Computed values

Within hybrid DFT (HSE06), the (10-11) surface plane of rhombohedral Sr₆CaZr(BO₃)₆ [R-3] (Sr-terminated, with 2 O beneath, from the bulk band edges) is found to have an E_vac − E_CBM of -0.42 eV. Within hybrid DFT (HSE06), the (10-1) surface plane of monoclinic Mg₅CdS₆ [C2/m] (Mg₅CdS₆-terminated, with Mg₅CdS₆ beneath, from the bulk band edges) is found to have an E_vac − E_CBM of 2.63 eV. Within hybrid DFT (HSE06), the (10-12) surface plane of trigonal BaSrAg₂P₂ [P-3m1] (P-terminated, with Ag beneath, from the bulk band edges) is found to have an E_vac − E_CBM of 2.32 eV. The (001) surface of Cu(O2)F3 [P2/m] (ending in F over CuF, from the bulk band edges) was studied in hybrid DFT (HSE06), where its E_vac − E_CBM equals 7.87 eV. Within hybrid DFT (HSE06), the (101) surface plane of tetragonal BaMn₂Bi₂ [I4/mmm] (terminated by a half-occupied layer of Ba, with Mn beneath, from the bulk band edges) is found to have an E_vac − E_CBM of 2.03 eV. The (100) surface of Sr2GaAsSe5 [Cmc21] (ending in Sr2GaAsSe5 over Sr2GaAsSe5, from the bulk band edges) was studied in r2SCAN+rVV10, where its E_vac − E_CBM equals 3.41 eV. The (010) surface plane of orthorhombic CaNb₂O₄ [Pbcm] (Ca-terminated, with 4 O beneath, from the bulk band edges) was studied in DFT (r2SCAN), where its E_vac − E_CBM equals 0.44 eV. Within DFT (r2SCAN), the (102) surface plane of tetragonal AgCuIn₂S₄ [I-42m] (S-terminated, with AgCuIn₂S₂ beneath, from the bulk band edges) is found to have an E_vac − E_CBM of 5.08 eV. The (10-11) surface of Li2ZrF6 [P-31m] (ending in F over F, from the bulk band edges) was studied in hybrid DFT (HSE06), where its E_vac − E_CBM equals 2.74 eV. The (0001) surface plane of trigonal ZnSbAsO₆ [P-31c] (terminated by a half-occupied layer of Zn, with 3 O beneath, from the bulk band edges) was studied in hybrid DFT (HSE06), where its E_vac − E_CBM equals 5.06 eV. Within r2SCAN+rVV10, the (001) surface plane of tetragonal Ga₄GeSb₂Te [I-42m] (terminated by a half-occupied layer of Sb, with 2 Ga beneath, from the bulk band edges) is found to have an E_vac − E_CBM of 4.27 eV. The (100) surface plane of monoclinic CoZr₂S₄ [Cm] (Co-terminated, with Co and 4 S beneath, from the bulk band edges) was studied in DFT (r2SCAN), where its E_vac − E_CBM equals 4.32 eV. The (10-1) surface plane of triclinic Mn(PO₄)F [P-1] (O-terminated, with PO beneath, from the bulk band edges) was studied in hybrid DFT (HSE06), where its E_vac − E_CBM equals 6.89 eV. Within DFT (r2SCAN), the (101) surface plane of tetragonal BaSr₂AlO₄F [I4/mcm] (terminated by a half-occupied layer of O₂F, with Sr, O, BaAl, O, Sr, O₂F and Sr beneath, from the bulk band edges) is found to have an E_vac − E_CBM of 0.06 eV. As measured, GaSb (F-43m) has an electron affinity of 4.1 eV. The (11-20) surface plane of 2H-GaSb (GaSb-terminated, with GaSb beneath, from the bulk band edges) was studied in hybrid DFT (HSE06), where its E_vac − E_CBM equals 3.86 eV. Within hybrid DFT (HSE06), the (100) surface plane of orthorhombic BaAl₄O₇ [Pmn2₁] (BaO-terminated, with Al beneath, from the bulk band edges) is found to have an E_vac − E_CBM of 0.56 eV. The (110) surface plane of cubic Mg₄P₆N₁₂Se [I-43m] (terminated by a half-occupied layer of P, with 2 N beneath, from the bulk band edges) was studied in hybrid DFT (HSE06), where its E_vac − E_CBM equals 1.28 eV. Within hybrid DFT (HSE06), the (110) surface of AgCuZnSiTe4 [I-4] (ending in half a plane of AgCuTe2 over Te, from the bulk band edges) is found to have an E_vac − E_CBM of 4.50 eV. Within r2SCAN+rVV10, the (111) surface plane of sulvanite-type Cu₃VTe₄ (V-terminated, with 4 Te beneath, from the bulk band edges) is found to have an E_vac − E_CBM of 3.68 eV. The (100) surface plane of cubic ordered Mg₀.₂₅Hg₀.₇₅Se [P-43m] (terminated by a half-occupied layer of Hg, with 2 Se beneath, from the bulk band edges) was studied in r2SCAN+rVV10, where its E_vac − E_CBM equals 5.36 eV. The (010) surface of BiZn2VO6 [P-1] (ending in ZnO over O, from the bulk band edges) was studied in DFT (r2SCAN), where its E_vac − E_CBM equals 3.69 eV. Within DFT (r2SCAN), the (10-1) surface plane of monoclinic Ca₂GaRuO₆ [P2₁/c] (terminated by 2 O, with O beneath, from the bulk band edges) is found to have an E_vac − E_CBM of 4.69 eV. Within hybrid DFT (HSE06), the (011) surface plane of triclinic CsKMo₃O₁₀ [P-1] (O-terminated, with O and CsO beneath, from the bulk band edges) is found to have an E_vac − E_CBM of 3.23 eV. Within r2SCAN+rVV10, the (10-12) surface plane of hexagonal K₆Na₃AlSb₄ [P6₃/mmc] (terminated by a half-occupied layer of K, with Sb beneath, from the bulk band edges) is found to have an E_vac − E_CBM of 1.69 eV.